Task: estimate the DFT (PBEsol) result for Ba2Cu2Cd2Te5 in P1 (P1 order with 59% unlike pairs).
Answer: volume 30.3 Å³/atom

Task: estimate the SevenNet-l3i5 (machine-learned potential) result for cubic potassium hexafluoroaluminate ((001)-plane biaxial strain: +1%).
Answer: volume 16.7 Å³/atom

Q: What does PET-OMat-S (machine-learned potential) give for BaSrZn$_{2}$Sn$_{2}$ in P$\bar{3}$m1, #164?
A: The volume is 30.4 Å³/atom.

Task: estimate the MACE-MPA-0 (machine-learned potential) result for LaTeSe2O in P4/nmm.
Answer: volume 24.1 Å³/atom

Task: estimate the rev-vdW-DF2 result for TaMo$_{2}$Se$_{2}$Te$_{4}$ in P3m1, #156.
Answer: volume 25.7 Å³/atom

Task: estimate the DFT (r2SCAN) result for Ba2SbSiAs in P21/m.
Answer: volume 35.3 Å³/atom

Task: estimate the DFT (PBEsol) result for Zr$_{4}$RuGa in P4/mcc, #124.
Answer: volume 19.7 Å³/atom

Q: What does HSEsol give for Sr$_{2}$Cu$_{2}$O$_{5}$ in Pbam, #55 (uniaxial strain ∥ [100]: -2.4%)?
A: The volume is 11.8 Å³/atom.

Q: What does DFT (PBEsol) give for Cd$_{2}$NiC$_{10}$N$_{4}$O$_{8}$H$_{14}$Cl$_{4}$ in P$\bar{1}$, #2?
A: The volume is 12.0 Å³/atom.

Q: What does DFT (r2SCAN) give for Hg$_{5}$ZnSe$_{5}$Te in Pmm2, #25?
A: The volume is 29.4 Å³/atom.

Task: estimate the DFT (PBEsol) result for Y$_{2}$ZnMnO$_{6}$ in C2/m, #12 (spin-unpolarized).
Answer: volume 10.8 Å³/atom

Task: estimate the r²SCAN-L result for FePdAl$_{2}$ in P4/mmm, #123.
Answer: volume 12.8 Å³/atom